Simulation summary

crystal  case  functional  remark  result
PtSi(011) surface reaction cyclo[CH(SiI2)CHCHCHCH]* → cyclo[CH(SiI)CHCHCHCH]* + I* (silicon termination, unit cell with b < a < c)  -  harmonic transition-state theory on rev-vdW-DF2  this method missed its lab check on barriers  log10 of the rate constant of the forward reaction in s⁻¹ at 200 °C 8.5; log10 of the rate constant of the forward reaction in s⁻¹ at 300 °C 9.2; log10 of the rate constant of the forward reaction in s⁻¹ at 400 °C 9.8; base-10 logarithm of the per-site reverse rate constant in s⁻¹ at 300 °C and unit coverages 6.3
cyclo[CH(SiCl2)CHCHCHCH](a) → cyclo[CH(SiCl)CHCHCHCH](a) + Cl(a) step on a Mo3Si(110) slab with Si termination  -  harmonic transition-state theory on RPBE//rev-vdW-DF2  -  log10 of the rate constant of the forward reaction in s⁻¹ at 200 °C 6.7; log10 of the rate constant of the forward reaction in s⁻¹ at 300 °C 7.8; log10 of the rate constant of the forward reaction in s⁻¹ at 400 °C 8.5; base-10 logarithm of the per-site reverse rate constant in s⁻¹ at 300 °C and unit coverages 10.3
C2H5* → CH3* + CH2* on TiSi(210) (Si-term., b < c < a)  -  harmonic transition-state theory on RPBE//rev-vdW-DF2  -  log10 of the rate constant of the forward reaction in s⁻¹ at 200 °C -3.4; log10 of the rate constant of the forward reaction in s⁻¹ at 300 °C -0.5; log10 of the rate constant of the forward reaction in s⁻¹ at 400 °C 1.5; base-10 logarithm of the per-site reverse rate constant in s⁻¹ at 300 °C and unit coverages 1.9
elementary step SiN(CH3)2* + * → N(CH3)2* + Si* on Mo(110)  -  harmonic transition-state theory on optB88-vdW//rev-vdW-DF2  the same calculation in rev-vdW-DF2 missed its lab check on barriers  log10 of the rate constant of the forward reaction in s⁻¹ at 200 °C 6.8; log10 of the rate constant of the forward reaction in s⁻¹ at 300 °C 7.7; log10 of the rate constant of the forward reaction in s⁻¹ at 400 °C 8.4; base-10 logarithm of the per-site reverse rate constant in s⁻¹ at 300 °C and unit coverages 5.6
elementary step CCH2CHCCCH2CHC* + * → CCHCH2CCCHCHC* + H* on Ir(111)  -  harmonic transition-state theory on optB88-vdW//rev-vdW-DF2  the same calculation in rev-vdW-DF2 missed its lab check on barriers  log10 of the rate constant of the forward reaction in s⁻¹ at 200 °C 4.9; log10 of the rate constant of the forward reaction in s⁻¹ at 300 °C 6.4; log10 of the rate constant of the forward reaction in s⁻¹ at 400 °C 7.4; base-10 logarithm of the per-site reverse rate constant in s⁻¹ at 300 °C and unit coverages 2.6
the reaction cyclo[C(CC)CCC(CH)CHCH]* + O* → cyclo[C(C)CCC(CC)CHCH]* + OH* on Ru(10-15)  -  harmonic transition-state theory on optB88-vdW//rev-vdW-DF2  the same calculation in rev-vdW-DF2 missed its lab check on barriers  log10(kf/s⁻¹) at 200 °C, per site at unit coverages -4.5; log10(kf/s⁻¹) at 300 °C, per site at unit coverages -1.4; log10(kf/s⁻¹) at 400 °C, per site at unit coverages 0.8; base-10 logarithm of the per-site reverse rate constant in s⁻¹ at 300 °C and unit coverages 3.2
reaction CH3* → CH2* + H* on Al/Ni-terminated NiAl(110) precovered with 5.3 CH3 per nm²  surface cell area 0.94 nm²  harmonic transition-state theory on rev-vdW-DF2  this method missed its lab check on clean surfaces' barriers  log10 of the rate constant of the forward reaction in s⁻¹ at 200 °C 4.7; log10 of the rate constant of the forward reaction in s⁻¹ at 300 °C 6.2; log10 of the rate constant of the forward reaction in s⁻¹ at 400 °C 7.2; base-10 logarithm of the per-site reverse rate constant in s⁻¹ at 300 °C and unit coverages 7.7
dissociation of adsorbed AlClF into AlF* and Cl* on Al-terminated RuAl(100)  -  harmonic transition-state theory on r2SCAN+rVV10//rev-vdW-DF2  the same calculation in rev-vdW-DF2 missed its lab check on barriers  log10 of the rate constant of the forward reaction in s⁻¹ at 200 °C 7.0; log10 of the rate constant of the forward reaction in s⁻¹ at 300 °C 8.1; log10 of the rate constant of the forward reaction in s⁻¹ at 400 °C 8.8; base-10 logarithm of the per-site reverse rate constant in s⁻¹ at 300 °C and unit coverages 10.6
*HCO → *CH + *O on the Al/Ir-terminated IrAl(110) facet  -  harmonic transition-state theory on optB88-vdW//rev-vdW-DF2  the same calculation in rev-vdW-DF2 missed its lab check on barriers  log10 of the rate constant of the forward reaction in s⁻¹ at 200 °C 1.4; log10 of the rate constant of the forward reaction in s⁻¹ at 300 °C 3.4; log10 of the rate constant of the forward reaction in s⁻¹ at 400 °C 4.8; base-10 logarithm of the per-site reverse rate constant in s⁻¹ at 300 °C and unit coverages 2.9
scission of SiHF* into SiF* and H* on the (100) face of the δ phase of Ni2Si terminated by Ni (axes b < a < c)  -  harmonic transition-state theory on r2SCAN+rVV10//rev-vdW-DF2  the same calculation in rev-vdW-DF2 missed its lab check on barriers  log10 of the rate constant of the forward reaction in s⁻¹ at 200 °C 9.6; log10 of the rate constant of the forward reaction in s⁻¹ at 300 °C 10.4; log10 of the rate constant of the forward reaction in s⁻¹ at 400 °C 10.9; base-10 logarithm of the per-site reverse rate constant in s⁻¹ at 300 °C and unit coverages 13.1
the reaction Ti(NH2)CpCl2* → Ti(NH2)CpCl* + Cl* on N/Ti-terminated TiN(100)  -  harmonic transition-state theory on rev-vdW-DF2  this method missed its lab check on barriers  log10 of the rate constant of the forward reaction in s⁻¹ at 200 °C 11.1; log10 of the rate constant of the forward reaction in s⁻¹ at 300 °C 11.4; log10 of the rate constant of the forward reaction in s⁻¹ at 400 °C 11.6; base-10 logarithm of the per-site reverse rate constant in s⁻¹ at 300 °C and unit coverages 8.7
the reaction CH3C* → CH3* + C* on Co/Si-terminated CoSi(100)  -  harmonic transition-state theory on RPBE//rev-vdW-DF2  -  log10 of the rate constant of the forward reaction in s⁻¹ at 200 °C -9.1; log10 of the rate constant of the forward reaction in s⁻¹ at 300 °C -5.1; log10 of the rate constant of the forward reaction in s⁻¹ at 400 °C -2.4
elementary step CH3* + * → CH2* + H* on Cu(111)  -  harmonic transition-state theory on RPBE//rev-vdW-DF2  -  log10 of the rate constant of the forward reaction in s⁻¹ at 200 °C -1.6; log10 of the rate constant of the forward reaction in s⁻¹ at 300 °C 0.9; log10 of the rate constant of the forward reaction in s⁻¹ at 400 °C 2.6; base-10 logarithm of the per-site reverse rate constant in s⁻¹ at 300 °C and unit coverages 7.5
CH2CHCCH* → CHCHCCH* + H* on the Al-terminated θ-CuAl2(001) surface  -  harmonic transition-state theory on r2SCAN+rVV10//rev-vdW-DF2  the same calculation in rev-vdW-DF2 missed its lab check on barriers  log10 of the rate constant of the forward reaction in s⁻¹ at 200 °C 4.2; log10 of the rate constant of the forward reaction in s⁻¹ at 300 °C 5.8; log10 of the rate constant of the forward reaction in s⁻¹ at 400 °C 6.9; base-10 logarithm of the per-site reverse rate constant in s⁻¹ at 300 °C and unit coverages 8.5; log10 of the reaction probability per gas-surface collision at 300 °C 0.0
dissociation of adsorbed CH3OH into adsorbed CH2OH and an adsorbed H atom on Si-terminated MnP-type RhSi(011) (axes b < a < c)  -  harmonic transition-state theory on rev-vdW-DF2  this method missed its lab check on barriers  log10 of the rate constant of the forward reaction in s⁻¹ at 200 °C -1.4; log10 of the rate constant of the forward reaction in s⁻¹ at 300 °C 0.9; log10 of the rate constant of the forward reaction in s⁻¹ at 400 °C 2.6; base-10 logarithm of the per-site reverse rate constant in s⁻¹ at 300 °C and unit coverages 2.8; log10 of the reaction probability per gas-surface collision at 300 °C -7.9
the reaction cyclo[C(CCH3)CCHCHCH]* → cyclo[C(CCH2)CCHCHCH]* + H* on Si-terminated NiSi2(111)  -  harmonic transition-state theory on rev-vdW-DF2  this method missed its lab check on barriers  log10 of the rate constant of the forward reaction in s⁻¹ at 200 °C 1.4; log10 of the rate constant of the forward reaction in s⁻¹ at 300 °C 3.4; log10 of the rate constant of the forward reaction in s⁻¹ at 400 °C 4.7; base-10 logarithm of the per-site reverse rate constant in s⁻¹ at 300 °C and unit coverages 6.9
the reaction RhCl(CO)* → RhCl* + CO* on Rh(111) precovered with 6.0 CO per nm²  1.01 nm² cell  harmonic transition-state theory on optB88-vdW//rev-vdW-DF2  the same calculation in rev-vdW-DF2 missed its lab check on clean surfaces' barriers; only an estimate, as no saddle converged; may be too fast, as any rise to the separated fragments isn't counted  log10 of the rate constant of the forward reaction in s⁻¹ at 200 °C 4.4; log10 of the rate constant of the forward reaction in s⁻¹ at 300 °C 5.9; log10 of the rate constant of the forward reaction in s⁻¹ at 400 °C 7.0
the reaction Ti(CH3)2Cp2* → Ti(CH3)Cp2* + CH3* on Si-terminated C54-TiSi2(111) precovered with 8.8 Si per nm²  1.82 nm² cell  harmonic transition-state theory on rev-vdW-DF2  this method missed its lab check on clean surfaces' barriers; a pose with a barely broken bond is lower; an adsorbed state may be short-lived; the search may have missed a lower arrangement of the layer; may be too fast, as any rise to the separated fragments isn't counted  log10 of the rate constant of the forward reaction in s⁻¹ at 200 °C 11.8; log10 of the rate constant of the forward reaction in s⁻¹ at 300 °C 11.8; log10 of the rate constant of the forward reaction in s⁻¹ at 400 °C 11.8
*CO2 → *CO + *O on the Co/Si-terminated CoSi2(110) facet  -  harmonic transition-state theory on optB88-vdW//rev-vdW-DF2  the same calculation in rev-vdW-DF2 missed its lab check on barriers  log10 of the rate constant of the forward reaction in s⁻¹ at 200 °C 10.9; log10 of the rate constant of the forward reaction in s⁻¹ at 300 °C 11.4; log10 of the rate constant of the forward reaction in s⁻¹ at 400 °C 11.8; base-10 logarithm of the per-site reverse rate constant in s⁻¹ at 300 °C and unit coverages -5.2; log10 of the reaction probability per gas-surface collision at 300 °C -0.3
reaction cyclo[CCHCHCHCHCH]* → cyclo[CCCHCHCHCH]* + H* on Mo/N-terminated β-Mo2N(001)  -  harmonic transition-state theory on optB88-vdW//rev-vdW-DF2  the same calculation in rev-vdW-DF2 missed its lab check on barriers  log10 of the rate constant of the forward reaction in s⁻¹ at 200 °C 9.7; log10 of the rate constant of the forward reaction in s⁻¹ at 300 °C 10.3; log10 of the rate constant of the forward reaction in s⁻¹ at 400 °C 10.8; base-10 logarithm of the per-site reverse rate constant in s⁻¹ at 300 °C and unit coverages 8.3
reaction Sc(CH3C(O)CHC(CH2)O)(acac)2* → Sc(acac)2* + CH3C(O)CHC(CH2)O* on Al/Sc-terminated Al3Sc(111)  acac: acetylacetonate  harmonic transition-state theory on rev-vdW-DF2  this method missed its lab check on barriers  log10 of the rate constant of the forward reaction in s⁻¹ at 200 °C 6.6; log10 of the rate constant of the forward reaction in s⁻¹ at 300 °C 8.1; log10 of the rate constant of the forward reaction in s⁻¹ at 400 °C 9.2; base-10 logarithm of the per-site reverse rate constant in s⁻¹ at 300 °C and unit coverages 8.6
decomposition of surface-bound CHCHCHCCH to surface-bound CHCCH and C2H2 on silicon-terminated TaSi2(10-12)  -  harmonic transition-state theory on RPBE//rev-vdW-DF2  -  log10 of the rate constant of the forward reaction in s⁻¹ at 200 °C 1.2; log10 of the rate constant of the forward reaction in s⁻¹ at 300 °C 3.2; log10 of the rate constant of the forward reaction in s⁻¹ at 400 °C 4.5
elementary step CH2C(O)CHC(C)O* + * → CH2C(O)CHCC* + O* on Co(0001)  -  harmonic transition-state theory on optB88-vdW//rev-vdW-DF2  the same calculation in rev-vdW-DF2 missed its lab check on barriers  log10 of the rate constant of the forward reaction in s⁻¹ at 200 °C 3.4; log10 of the rate constant of the forward reaction in s⁻¹ at 300 °C 5.2; log10 of the rate constant of the forward reaction in s⁻¹ at 400 °C 6.4; base-10 logarithm of the per-site reverse rate constant in s⁻¹ at 300 °C and unit coverages -1.0
AlHI2(ads) → AlI2(ads) + H(ads) on Al-terminated γ-TiAl(110)  -  harmonic transition-state theory on optB88-vdW//rev-vdW-DF2  the same calculation in rev-vdW-DF2 missed its lab check on barriers  log10 of the rate constant of the forward reaction in s⁻¹ at 200 °C 11.4; log10 of the rate constant of the forward reaction in s⁻¹ at 300 °C 11.7; log10 of the rate constant of the forward reaction in s⁻¹ at 400 °C 11.9; base-10 logarithm of the per-site reverse rate constant in s⁻¹ at 300 °C and unit coverages 7.8; log10 of the reaction probability per gas-surface collision at 300 °C 0.0